YbF2 (space group P42/mnm), no spin by r2SCAN => density 6.92 g/cm³, cohesive energy 5.18 eV/atom, states at Fermi level 0.929 per eV per atom; vs experiment: YbF2 (Fm-3m): density = 7.985 g/cm³ (293 K)
Cs2NdP5O15 (space group No. 9) by at 0 K, r²SCAN => largest clamped Pockels coefficient r 1.12 pm/V, largest clamped n³r over the permittivity along the field 0.71 pm/V, clamped n³r in the best direction 4.77 pm/V
Cu2GeSeS2 (space group No. 44) by r²SCAN+rVV10 => volume 19.1 Å³ per atom
praseodymium molybdenum nitride PrMoN2 (space group No. 62) by Boltzmann equation in r²SCAN (remark: without scattering by electrons; metallic, and in good metals electrons carry most of the heat; the lattice part leaves out scattering by electrons, so may be too high) => ratio of the lattice thermal conductivity in r2SCAN at 300 K in the best direction to that in the worst 3.34, lattice thermal conductivity in r2SCAN at 300 K in the worst direction 5.34 W/(m K), mean lattice thermal conductivity at 300 K by the Boltzmann equation in r2SCAN 10.32 W/(m K)